Simulation summary

dielectric-dependent r²SCAN hybrid on r²SCAN geometries predicts that Si-site O impurity at the Frank partial bounding an extrinsic stacking fault in elemental silicon [No. 227] (Burgers vector 1/3⟨111⟩, line along ⟨110⟩, fault plane (111), core structure: 5/7 ring, with every atom fourfold, one defect per 15.4 Å of line) (remark: the same calculation in r2SCAN missed its lab check) has a segregation energy to the dislocation for charge state 0, sign chosen so that positive means attraction of 2.23 eV. HSE06 on r²SCAN geometries gives As-core undissociated 60° dislocation with Fe on the Ga site, in gallium monoarsenide [No. 216] (Burgers vector 1/2⟨110⟩, line along ⟨110⟩, glide plane (111), core structure: glide set, with a 5/7 ring and a single period, one defect per 16.0 Å of line) (remark: the same calculation in r2SCAN missed its lab check in Si; includes the potential of a charged line, which depends on the cell) a segregation energy to the dislocation for charge state -1, sign chosen so that positive means attraction of 0.42 eV.